Within Stillinger-Weber (force field), CdZn5S6 (space group R3, no. 146) (+3% uniaxial strain along [11-20]) is found to have an elastic strain energy of 4.447 meV per atom and a stress along the uniaxial loading direction (positive for tension) of 2.348 GPa. Within DFT-r2SCAN, W3MoO12 (space group I4mm, no. 107) (at 6 GPa) is found to have a cell volume per atom of 13.6 Å^3/atom. Nb3Cr3C2N4 (space group P3m1, no. 156) was studied in TPSS (remark: doubtful: it includes the strain energy of another functional's geometry), where its ΔEf equals -0.57 eV per atom. Within DFT-PBEsol, CoCu2O3 (space group Cmmm, no. 65) (remark: not the ground state) is found to have a calculated density of 6.644 g/cm³, an average nearest-neighbor distance of 1.934 angstrom, a length of lattice vector a of 3.915 angstrom, a lattice constant b of 10.83 angstrom, a lattice constant c of 2.758 angstrom and an average Co-site bond length (8 nearest neighbors) of 2.251 angstrom. Within HSE06+D3, C2H6Cd (space group P2_1/c, no. 14) (at 2 GPa) is found to have a theoretical bandgap energy of 4.95 eV. MoPd4 (space group I4/mmm, no. 139) was studied in DFT-HSE06, where its ΔEf equals -0.10 eV per atom. BaLaS2Br (space group P4/nmm, no. 129) was studied in DFT-r2SCAN, where its ΔEf equals -2.29 eV per atom. sulphuryl chloride (space group Fdd2, no. 43) (at 2 GPa) was studied in rev-vdW-DF2 (remark: doubtful: it relaxed to a cell whose proportions differ from the given one's by over 8%), where its cell volume per atom equals 18.5 Å^3/atom. Y2CdS4 thiospinel was studied in SevenNet-0 (machine-learned potential), where its ΔEf equals -1.68 eV per atom. BaCaMnCoO5 (space group I4/mmm, no. 139) (-1% uniaxial strain along [001]) was studied in DFT-PBEsol (remark: doubtful), where its elastic strain energy equals 0.549 meV per atom and its stress along the uniaxial loading direction (positive for tension) equals -1.431 GPa. Within PET-OMat-S (machine-learned potential), ZrFe2Sn (space group Fm-3m) is found to have a lowest zone-center optical phonon frequency (negative if imaginary) of 196.1 1/cm. Within revTPSS, Ni7GaAs2 (space group I4/mmm) (+2% biaxial strain in the (001) plane) is found to have a D(E) averaged from about 0.2 eV below to about 0.2 eV above EF of 0.560 states/eV per atom. Within DFT-PBEsol, Ga2InPAs2 (space group P3m1, no. 156) is found to have a cell volume per atom of 23.6 Å^3/atom. Within PET-OMat-S (machine-learned potential), RhPt5 (space group P4/mmm) (+4.5% biaxial strain in the (001) plane) is found to have an elastic strain energy of 29.24 meV per atom and an average of the two in-plane principal stresses (tension taken as positive) of 5.955 GPa. Within GFN1-xTB (tight binding), B2PAs (space group Cm, no. 8) is found to have a cell volume per atom of 12.5 Å^3/atom. Sc2Nb2Fe2SiGe3 (space group Cm, no. 8) (+1.5% biaxial strain in the (100) plane) was studied in DFT-HSE06, where its cell volume per atom equals 16.0 Å^3/atom.